Calculated properties

1. SiOCH, modeled as methylated amorphous SiO$_2$ with 2.8 Si-CH$_3$ and 1.4 OH per nm², (1,3-cyclohexadiene)(methylcyclopentadienyl)iridium adsorbed on a full inhibitor layer of (dimethylamino)trimethylsilane (bound by SiMe3(NMe2) + H* → SiC3H9* + C2H7N; 0.7 per nm²), 1.45 nm² cell: transition-state theory on optB88-vdW//r²SCAN+rVV10 (remark: not checked against measurements; one patch of a glass that a learned potential made; the slab may have a lower form; with estimated vibrations) activation energy for molecular desorption from the Arrhenius equation at 250 °C 0.78 eV, lg(k$_{des}$/s⁻¹), molecular desorption, T = 150 °C 9.0, lg(k$_{des}$/s⁻¹), molecular desorption, T = 250 °C 10.8, lg(k$_{des}$/s⁻¹), molecular desorption, T = 350 °C 12.0
2. bare amorphous HfO2, tricarbonyl(2,3-dimethylbutadiene)ruthenium adsorbed, 1.19 nm² cell: transition-state theory on rev-vdW-DF2//r²SCAN+rVV10 (remark: this method missed its lab check on desorption; one patch of a glass that a learned potential made) activation energy for molecular desorption from the Arrhenius equation at 250 °C 0.92 eV, lg(k$_{des}$/s⁻¹), molecular desorption, T = 150 °C 7.8, lg(k$_{des}$/s⁻¹), molecular desorption, T = 250 °C 9.9, lg(k$_{des}$/s⁻¹), molecular desorption, T = 350 °C 11.3, lg(k$_{des}$/s⁻¹), molecular desorption, T = 450 °C 12.3
3. TiN(100) (clean surface), bis(ethylcyclopentadienyl)ruthenium adsorbed on a full inhibitor layer of methanesulfonic acid (bound by MeSO3H → CH3SO3* + ½ H2; 5.6 per nm²), 1.78 nm² cell: transition-state theory on optB88-vdW//r²SCAN+rVV10 (remark: not checked against measurements; with estimated vibrations) activation energy for molecular desorption from the Arrhenius equation at 250 °C 0.75 eV, lg(k$_{des}$/s⁻¹), molecular desorption, T = 150 °C 9.3, lg(k$_{des}$/s⁻¹), molecular desorption, T = 250 °C 11.0, lg(k$_{des}$/s⁻¹), molecular desorption, T = 350 °C 12.2
4. bare (0001) face of ruthenium, H2O adsorbed on a full inhibitor layer of 1,3-dimethylimidazol-2-ylidene (bound by IMe → C5H7N2* + ½ H2; 3.8 per nm²), 1.57 nm² cell: transition-state theory on r²SCAN+rVV10 (remark: this method missed its lab check on layers' densities and losses; may be too slow, as its settled product isn't used) activation energy for molecular desorption from the Arrhenius equation at 250 °C 0.42 eV, log10(ν$_{des}$ / s⁻¹) for desorption of the intact molecule at 250 °C 15.2, lg(k$_{des}$/s⁻¹), molecular desorption, T = 150 °C 10.1, lg(k$_{des}$/s⁻¹), molecular desorption, T = 250 °C 11.1, lg(k$_{des}$/s⁻¹), molecular desorption, T = 350 °C 11.7, lg(k$_{des}$/s⁻¹), molecular desorption, T = 450 °C 12.2
5. bare (111) face of copper, H2O adsorbed on a full inhibitor layer of diethyl sulfide (bound by Et2S → C4H9S* + ½ H2; 2.7 per nm²), 1.48 nm² cell: transition-state theory on rev-vdW-DF2//r²SCAN+rVV10 (remark: r2SCAN+rVV10 missed its lab check on layers' densities and losses) activation energy for molecular desorption from the Arrhenius equation at 250 °C 0.26 eV, lg(k$_{des}$/s⁻¹), molecular desorption, T = 150 °C 12.0, lg(k$_{des}$/s⁻¹), molecular desorption, T = 250 °C 12.7, lg(k$_{des}$/s⁻¹), molecular desorption, T = 350 °C 13.1
6. W(110) with a (2×1) array of threefold-coordinated O adatoms at a coverage of 0.5 ML, MoO2Cl2 adsorbed on a full inhibitor layer of aniline (bound by aniline → C6H6N* + ½ H2; 3.5 per nm²), less one molecule per cell,, 1.70 nm² cell: transition-state theory on rev-vdW-DF2//r²SCAN+rVV10 (remark: not checked against measurements; with estimated vibrations) activation energy for molecular desorption from the Arrhenius equation at 400 °C 2.06 eV, lg(k$_{des}$/s⁻¹), molecular desorption, T = 250 °C -1.6, lg(k$_{des}$/s⁻¹), molecular desorption, T = 400 °C 2.8, lg(k$_{des}$/s⁻¹), molecular desorption, T = 550 °C 5.6
7. a-Al$_2$O$_3$ with a surface OH coverage of 7.2 per nm², bis(acetylacetonato)dioxomolybdenum adsorbed on a full inhibitor layer of acetic acid (bound by AcOH + OH* → C2H3O2* + H2O; 5.4 per nm²), less one molecule per cell,, 1.11 nm² cell: transition-state theory on r²SCAN+rVV10 (remark: not checked against measurements; one patch of a glass that a learned potential made; the reference layer relaxed to a lower form; the slab has a lower form; with estimated vibrations) activation energy for molecular desorption from the Arrhenius equation at 250 °C 1.09 eV, log10(ν$_{des}$ / s⁻¹) for desorption of the intact molecule at 250 °C 18.6, lg(k$_{des}$/s⁻¹), molecular desorption, T = 150 °C 5.6, lg(k$_{des}$/s⁻¹), molecular desorption, T = 250 °C 8.1, lg(k$_{des}$/s⁻¹), molecular desorption, T = 350 °C 9.8